Calculated properties

[DFT-r2SCAN] Au3GaSb in P21/m: electrons per atom (filled shells, Au 5d) = 9.6, band centre from the Fermi level (filled shells, Au 5d) = -4.70 eV, electrons per atom (filled shells, Ga 4s) = 1.5, band centre from the Fermi level (filled shells, Ga 4s) = -5.89 eV, electrons per atom (filled shells, Ga 4p) = 2.0, band centre from the Fermi level (filled shells, Ga 4p) = -3.85 eV
[DFT-r2SCAN] Sn3Y5 in P63/mcm: electrons per atom (filled shells, Y 4d) = 2.0, band centre from the Fermi level (filled shells, Y 4d) = -1.67 eV, electrons per atom (filled shells, Sn 5s) = 1.3, band centre from the Fermi level (filled shells, Sn 5s) = -7.50 eV, electrons per atom (filled shells, Sn 5p) = 3.2, band centre from the Fermi level (filled shells, Sn 5p) = -2.13 eV
[DFT-r2SCAN] Ga4PdPtY2 in Amm2: electrons per atom (filled shells, Y 4d) = 2.1, band centre from the Fermi level (filled shells, Y 4d) = -2.61 eV, electrons per atom (filled shells, Pd 4d) = 9.2, band centre from the Fermi level (filled shells, Pd 4d) = -3.56 eV, electrons per atom (filled shells, Pt 5d) = 8.9, band centre from the Fermi level (filled shells, Pt 5d) = -3.68 eV
[DFT-r2SCAN] Ce2In8Pt in P4/mmm: electrons per atom (filled shells, In 5s) = 1.1, band centre from the Fermi level (filled shells, In 5s) = -5.54 eV, electrons per atom (filled shells, In 5p) = 1.9, band centre from the Fermi level (filled shells, In 5p) = -3.05 eV
[DFT-r2SCAN] InTa3O9 in Pnma: electrons per atom (filled shells, In 5s) = 0.5, band centre from the valence band top (filled shells, In 5s) = -5.47 eV, electrons per atom (filled shells, In 5p) = 0.6, band centre from the valence band top (filled shells, In 5p) = -4.05 eV, electrons per atom (filled shells, Ta 5d) = 2.3, band centre from the valence band top (filled shells, Ta 5d) = -4.52 eV
[DFT-r2SCAN] Ba2F2Fe2OSe2 in I4/mmm: electrons per atom (filled shells, Se 4p) = 5.1, band centre from the valence band top (filled shells, Se 4p) = -2.87 eV, electrons per atom (filled shells, F 2p) = 5.7, band centre from the valence band top (filled shells, F 2p) = -5.43 eV
[r2SCAN+U] CsCeCr2O8 in C2/m: electrons per atom (filled shells, Cr 3d) = 3.9, band centre from the valence band top (filled shells, Cr 3d) = -6.14 eV, electrons per atom (filled shells, O 2p) = 4.7, band centre from the valence band top (filled shells, O 2p) = -4.56 eV
[DFT-r2SCAN] Ni8In2As in P4/mmm: electrons per atom (filled shells, As 4s) = 1.6, band centre from the Fermi level (filled shells, As 4s) = -12.74 eV, electrons per atom (filled shells, As 4p) = 3.9, band centre from the Fermi level (filled shells, As 4p) = -5.17 eV
[DFT-r2SCAN] PdPt2Sb in P4/mmm: electrons per atom (filled shells, Pt 5d) = 9.1, band centre from the Fermi level (filled shells, Pt 5d) = -3.57 eV, electrons per atom (filled shells, Pd 4d) = 9.3, band centre from the Fermi level (filled shells, Pd 4d) = -3.27 eV, electrons per atom (filled shells, Sb 5s) = 1.6, band centre from the Fermi level (filled shells, Sb 5s) = -10.47 eV
[r2SCAN+rVV10] KMnNaSe3 in P-1: electrons per atom (filled shells, K 3p) = 6.0, band centre from the Fermi level (filled shells, K 3p) = -13.65 eV, electrons per atom (filled shells, Mn 3d) = 5.4, band centre from the Fermi level (filled shells, Mn 3d) = -3.11 eV, electrons per atom (filled shells, Se 4p) = 4.8, band centre from the Fermi level (filled shells, Se 4p) = -2.23 eV
[DFT-r2SCAN] AuC2N7Sr6 in P21212: electrons per atom (filled shells, Au 5d) = 9.4, band centre from the valence band top (filled shells, Au 5d) = -4.21 eV, electrons per atom (filled shells, C 2p) = 2.0, band centre from the valence band top (filled shells, C 2p) = -6.61 eV, electrons per atom (filled shells, N 2p) = 4.4, band centre from the valence band top (filled shells, N 2p) = -2.90 eV
[DFT-r2SCAN] Ga2Ni2Y in I4/mmm: electrons per atom (filled shells, Y 4d) = 2.0, band centre from the Fermi level (filled shells, Y 4d) = -2.50 eV, electrons per atom (filled shells, Ni 3d) = 8.8, band centre from the Fermi level (filled shells, Ni 3d) = -2.09 eV, electrons per atom (filled shells, Ga 4s) = 1.2, band centre from the Fermi level (filled shells, Ga 4s) = -7.00 eV